r2SCAN meta-GGA run on SrLa3Ti4O12 (space group Pmm2) finished: lattice parameter a = 5.553 Å, unit cell dimension b = 7.822 Å, c-axis length = 5.593 Å
DFT (PBEsol) run on Mg6YTi (space group P4/mmm), substitutional La on the Y site (La_Y), 1-in-4 replacement finished: spin polarization P close to the Fermi level = 2.56 %, highest spin magnetic moment among all atomic sites = 1.358 μB
DFT (PBEsol) run on Pd3AuZn4(110) slab (space group P4/mmm), 8.2 Å slab finished: surface formation energy = 1.4 J m-2
PET-OMat-S (machine-learned potential) run on ScAuIn (space group P6_3/mmc) finished: average volume per atom = 21 A^3/atom
PET-OMat-S (machine-learned potential) run on HfCo2P2 (space group P-3m1), neutral N interstitial, 30-atom cell, from the pure elements finished: E_f = 1.2 eV
rev-vdW-DF2 run on Cs2PdBi2 (space group C2/c), K substituting for Cs (18-fold site), 1 in 12 (remark: doubtful: it includes the strain energy of another functional's geometry) finished: substitutional energy = 0.3 eV
r2SCAN meta-GGA run on Ni3Zn4 (space group P63/m), Au substituting for Zn (next to 9 Ni and 3 Zn), 1 in 16 finished: near-Fermi-level density of states (DOS, window half-width ≈ 0.4 eV) = 0.580 states/eV per atom
HSE06 hybrid DFT run on Mg4In4Sn(001) slab (space group I4/mmm), 4.4 Å slab (remark: doubtful) finished: vacuum work function = 3.7 eV
DFT (PBEsol) run on Ag4CoIr3Te8 (space group R-3m) finished: average volume per atom = 26 A^3/atom
r2SCAN+rVV10 run on Cs2WO2F4(010) slab (space group C2/m), 9.2 Å slab finished: ionization energy = 6.0 eV
DFT (PBEsol) run on AgCu2Sn4, (10-11) film, about 7 Å thick (on the ordered crystal's own axes), with Al for the outermost Sn finished: near-Fermi-level density of states (DOS, window half-width ≈ 0.2 eV) = 0.345 states/eV per atom
HSE06 hybrid DFT run on Rh3Pt (space group Pm-3m) finished: near-Fermi-level density of states (DOS, window half-width ≈ 0.4 eV) = 1.037 states/eV per atom
r2SCAN meta-GGA run on NbRuNiAl(100) slab (space group I-4m2), 8.0 Å slab finished: surface formation energy = 2.4 J m-2
SCAN run on alpha-lead dioxide (space group Pbcn) finished: calculated electronic band gap = 0.0 eV [experiment: PbO2 (β, P42/mnm): optical gap = 1.7 eV]
r2SCAN+rVV10 run on SnGeBi2Te5 (space group R3m), substitutional In on the Sn site (In_Sn), 1-in-4 replacement finished: lattice parameter a = 4.310 Å, c-axis length = 54.80 Å, average nearest-neighbor distance at the 3-coordinate dopant site = 2.985 Å, relative change in volume per atom = -0.910 %
DFT (PBEsol) run on Ti3Ru2 (space group P4/mmm), (101) surface, 6.0 Å film finished: vacuum work function = 3.9 eV